pristine Cu(111), inhibitor layer of benzaldehyde (bound by benzaldehyde → C7H5O* + ½ H2), surface cell area 1.48 nm² / optB88-vdW//r2SCAN+rVV10 (remark: r2SCAN+rVV10 missed its lab check on layers' densities and losses; the full layer is unfavourable at 200 °C and 100 Pa; this layer may not form) / ΔE_rxn per added molecule, 4 → 4.7 nm⁻²: 0.10 eV / ΔE_rxn per added molecule, 4.7 → 5.4 nm⁻²: 1.88 eV
amorphous SiO2 film surface with an areal OH density of 4.1/nm², inhibitor layer of acetylacetone (enol) (bound by Hacac → C5H7O2* + H*, opening a bond of the surface), surface cell area 1.45 nm² / rev-vdW-DF2//r2SCAN+rVV10 (remark: r2SCAN+rVV10 missed its lab check on layers' densities and losses; one more molecule would fit; one patch of a glass that a learned potential made; the slab has a lower form; this layer may not form) / ΔE_rxn per added molecule, 0 → 0.7 nm⁻²: -1.00 eV / ΔE_rxn per added molecule, 0.7 → 1.4 nm⁻²: -0.38 eV
amorphous HfO2 film surface with an areal OH density of 6.7/nm², inhibitor layer of (diethylamino)trimethylsilane (bound by SiMe3(NEt2) + H* → SiC3H9* + C4H11N), surface cell area 1.19 nm² / optB88-vdW//r2SCAN+rVV10 (remark: r2SCAN+rVV10 missed its lab check on layers' densities and losses; one patch of a glass that a learned potential made) / ΔE_rxn per added molecule, 0 → 0.8 nm⁻²: -1.03 eV / ΔE_rxn per added molecule, 0.8 → 1.7 nm⁻²: -1.15 eV / ΔE_rxn per added molecule, 1.7 → 2.5 nm⁻²: -0.85 eV / ΔE_rxn per added molecule, 2.5 → 3.3 nm⁻²: -0.61 eV
pristine Ru(0001), inhibitor layer of CF3COOH (bound by CF3COOH → C2O2F3* + ½ H2), surface cell area 1.57 nm² / optB88-vdW//r2SCAN+rVV10 (remark: r2SCAN+rVV10 missed its lab check on layers' densities and losses) / ΔE_rxn per added molecule, 0 → 0.6 nm⁻²: -1.47 eV / ΔE_rxn per added molecule, 0.6 → 1.3 nm⁻²: -1.60 eV / ΔE_rxn per added molecule, 1.3 → 1.9 nm⁻²: -1.76 eV / ΔE_rxn per added molecule, 1.9 → 2.5 nm⁻²: -1.68 eV / ΔE_rxn per added molecule, 2.5 → 3.8 nm⁻²: -1.73 eV / ΔE_rxn per added molecule, 3.8 → 4.4 nm⁻²: -1.76 eV
bare α-Al2O3(0001), ordered monolayer of the thiol C12H10S (R-SH → RS* + H*, R = biphenyl-4-yl, H* on a surface anion) / optB88-vdW on rev-vdW-DF2 geometries (remark: not checked against measurements; a small difference, which magnifies errors) / reaction energy per additional molecule as coverage goes from 2.56 to 3.41 nm⁻² (negative if favourable): -2.6 eV / reaction energy per additional molecule as coverage goes from 3.41 to 5.11 nm⁻² (negative if favourable): -2.0 eV
bare anatase TiO2(101), ordered monolayer of the amine C4H11N (R-NH2 → RNH2*, R = butyl) / rev-vdW-DF2 (remark: not checked against measurements; a small difference, which magnifies errors) / reaction energy per additional molecule as coverage goes from 2.58 to 3.45 nm⁻² (negative if favourable): -1.4 eV / reaction energy per additional molecule as coverage goes from 3.45 to 5.17 nm⁻² (negative if favourable): -1.2 eV
clean (100)-oriented TiN surface, inhibitor layer of butanal (bound by butanal → C4H7O* + ½ H2), surface cell area 1.78 nm² / optB88-vdW//r2SCAN+rVV10 (remark: r2SCAN+rVV10 missed its lab check on layers' densities and losses) / ΔE_rxn per added molecule, 4.5 → 5 nm⁻²: -1.13 eV / ΔE_rxn per added molecule, 5 → 5.6 nm⁻²: -1.04 eV / ΔE_rxn per added molecule, 5.6 → 6.2 nm⁻²: -0.61 eV
pristine Mo(110), inhibitor layer of 1,3-diisopropylimidazol-2-ylidene (bound by IiPr → C9H15N2* + ½ H2), surface cell area 1.54 nm² / optB88-vdW//r2SCAN+rVV10 (remark: r2SCAN+rVV10 missed its lab check on layers' densities and losses) / ΔE_rxn per added molecule, 0 → 0.7 nm⁻²: -3.27 eV / ΔE_rxn per added molecule, 0.7 → 1.3 nm⁻²: -2.97 eV / ΔE_rxn per added molecule, 1.3 → 2 nm⁻²: -1.60 eV
pristine W(110), inhibitor layer of butylphosphonic acid (bound by BuPO3H2 → PC4H10O3* + ½ H2), surface cell area 1.48 nm² / rev-vdW-DF2//r2SCAN+rVV10 (remark: r2SCAN+rVV10 missed its lab check on layers' densities and losses) / ΔE_rxn per added molecule, 0 → 0.7 nm⁻²: -2.68 eV / ΔE_rxn per added molecule, 0.7 → 1.3 nm⁻²: -2.74 eV / ΔE_rxn per added molecule, 1.3 → 2 nm⁻²: -2.91 eV / ΔE_rxn per added molecule, 2 → 2.7 nm⁻²: -2.79 eV / ΔE_rxn per added molecule, 2.7 → 3.4 nm⁻²: -2.73 eV / ΔE_rxn per added molecule, 3.4 → 4 nm⁻²: -2.98 eV